According to DFT (r2SCAN), CaYAgGe [F-43m] has an ε_2^inter(0.5 eV) of 21, an ε_2^inter(0.75 eV) of 15, an ε_2^inter(1 eV) of 15, an ε_2^inter(1.25 eV) of 18, an ε_2^inter(1.5 eV) of 21 and an ε_2^inter(2 eV) of 13.

According to DFT (r2SCAN), GdGa2 [P6/mmm] has an ε_2^inter(3 eV) of 15 and an ε_2^inter(5 eV) of 11.